Simulation summary

compound & symmetry & method & result \\
\hline
BaYZn4 & P6/mmm & DFT-r2SCAN & V/N 24 Å³/atom \\
Mg2ZnSb2 & Ibam & DFT-HSE06 & theoretical band gap including spin-orbit coupling 0.00 eV \\
Y3Sc3IrSi2 & P-62m & DFT-r2SCAN & reflectance at 450 nm 42 %; reflectance at 550 nm 43 %; reflectance at 633 nm 46 %; reflectance at 650 nm 47 % \\
NiCu & Cm & DFT-r2SCAN & V/N 11 Å³/atom \\